Computed values

[ωB97M-V/SMD//B3LYP-D4 with no outer waters] aqueous conversion of [Ti(HPO4)(OH)3(H2O)2]⁻ (distorted octahedral, singlet, ligand bound by 1 phosphoryl O, protonated at phosphoryl O) to [Ti(HPO4)(OH)3(H2O)]⁻ (octahedral, singlet, ligand bound by 2 phosphoryl O, protonated at phosphoryl O), balanced by liquid water; ligand, in any protonation state: phosphate (remark: not checked against measurements): standard Gibbs free energy change at 25 °C = -8.1 kJ mol⁻¹
[PBE0-D3(BJ)/SMD//B3LYP-D4 with no outer waters] the aqueous conversion of [Hf(C5H7O2)(OH)3(H2O)] (distorted octahedral, singlet, ligand bound by 2 carbonyl O) to [Hf(C5H7O2)(OH)3] (trigonal bipyramidal, singlet, ligand bound by 2 carbonyl O), balanced by liquid water; ligand, in any protonation state: acetylacetonate (remark: not checked against measurements): standard Gibbs free energy change at 25 °C = 15.3 kJ mol⁻¹